Computed values

intermediate of the gas-phase silylation Pt(CH3)2(cod) + Si2H6 → Pt(SiH3)(CH3)(cod) + SiH3CH3, singlet, whose only reacting bonds are the old Pt-C and the new Pt-Si; cod: 1,5-cyclooctadiene by ωB97X-D3(BJ) → Pt-C internuclear distance for the bond broken in going from reactants to products 2.18 angstrom, MBO(Pt–C) for the bond broken during the reaction 0.81, Si–Si distance (breaking bond) 3.04 angstrom, breaking Si–Si bond order from Mayer analysis 0.13, separation of the platinum and silicon atoms between which the reaction forms a bond 2.39 angstrom, Pt–Si Mayer BO (bond made in the reaction) 0.80
the gas-phase ligand exchange Pt(CH3)2(CO)2 + SiH2Cl2 → Pt(CH3)Cl(CO)2 + SiH2ClCH3 by ωB97X-D3(BJ) → d(Pt-C) for the reacting bond of reactant 1 2.09 angstrom, first-reactant Mayer bond order for the Pt–C bond that undergoes reaction 0.88, Hirshfeld partial charge on the Pt atom of the first reactant 0.27 e, R_Si–Cl (reacting bond in reactant 2) 2.04 angstrom, second-reactant Mayer bond order for the Si–Cl bond that undergoes reaction 1.18, Hirshfeld charge on Si in the second reactant 0.35 e
transition state of the gas-phase protolysis Pt(MeCp)(CH3)3 + HCOOH → Pt(HCOO)(MeCp)(CH3)2 + CH4, singlet path, step 2 of 2 by ωB97X-D3(BJ) → Pt-C internuclear distance for the bond broken in going from reactants to products 2.54 angstrom, MBO(Pt–C) for the bond broken during the reaction 0.34, H-O internuclear distance for the bond broken in going from reactants to products 2.06 angstrom, MBO(H–O) for the bond broken during the reaction 0.08, separation of the platinum and oxygen atoms between which the reaction forms a bond 3.01 angstrom, Pt–O Mayer BO (bond made in the reaction) 0.14
gaseous Pt(CO)2(SMe2), name: dicarbonyl(dimethyl sulfide)platinum by ωB97X-D3(BJ) → central atom–ligand distance d(Pt–C) 1.907 angstrom, platinum–sulfur distance 2.388 angstrom, C–Pt–C angle 127 degrees, smallest C–Pt–S bond angle 116 degrees, largest carbon–platinum–sulfur bond angle 117 degrees